Simulation summary

LAK on r2SCAN geometries gives a Zn atom (bonded to 3 O; to 4 O without the defect; 2.72 Å from the defect) at interstitial H (charge -1; as H on metal; nearest metals Zn at 1.8 Å, In at 1.9 Å, Zn at 2.7 Å, Ga at 2.7 Å and In at 2.8 Å) in InGaZnO₄ (amorphous, low density, 5.24 g/cm³) (remark: such values missed their lab check; a learned potential made the glass; usually not the lowest form at this charge; includes a lasting rearrangement of the glass) a ⁶⁷Zn NMR quadrupolar coupling parameter C_Q of 53.2 MHz.